aqueous [TiO(C2H3NO2)(OH)2]²⁻, square pyramidal, singlet, ligand bound by 1 O on N and 1 carbonyl O; ligand, in any protonation state: acetohydroxamate / B3LYP-D4/C-PCM with 12 explicit outer waters / mean bond length from Ti to the ligand's O on N 2.016 Å / mean Ti–O bond length to the ligand's carbonyl group 2.075 Å / mean Ti=O distance 1.705 Å / average Ti–OH bond length 1.918 Å / number of solute–H···OH₂ hydrogen bonds to the outer waters 2 / number of hydrogen bonds donated to the solute by outer-shell water molecules 9